First-principles data

r2SCAN-D4//ωB97X-D3(BJ) gives the reactant complex of the gas-phase abstraction Cu(P(CH3)3)(acac) + Cl → Cu(CH3C(O)CHC(CH2)O)(P(CH3)3) + HCl (doublet; acac: acetylacetonate) (remark: not checked against measurements) a ΔH_298 with respect to the isolated reactants of -251.7 kJ mol⁻¹.
ωB97X-D3(BJ) predicts that gaseous WCl5(thf)⁻ (triplet, anion of: pentachloro(tetrahydrofuran)tungsten) has a highest Hirshfeld atomic spin density on any Cl atom of 0.10 and a Hirshfeld spin population on the tetrahydrofuran ligand of 0.03.
HSE06 ΔSCF on r2SCAN+rVV10 geometries gives a surface O atom (bonded to 2 Ga, and to Si of the adsorbate; 0.9 Å above the adsorbate-free surface's top heavy atom) beside reacted SiHMe3 (split into C3H9Si (on O) and H (on Ga)) on clean β-Ga₂O₃(010) surface (coverage 0.73 per nm²) (remark: its lab check passed, but had no case like this; the surface is metastable, as it has a lower form; other products may be lower) an O 1s binding energy (referenced to the vacuum level of the adsorbate-free surface, calibrated to one measured line) of 537.36 eV and an O 1s BE shift from the substrate signal of 1.07 eV.
rev-vdW-DF2 with HSE06 band edges gives a Coᵢ center in rutile GeO₂ in P4₂/mnm, No. 136 (with the pure elements as reservoirs) (remark: a lower state may be missing; an unsure finite-size correction; not checked against measurements) a defect formation enthalpy with the Fermi energy at midgap of 2.19 eV and a most stable charge state with the Fermi level at midgap of 3 e.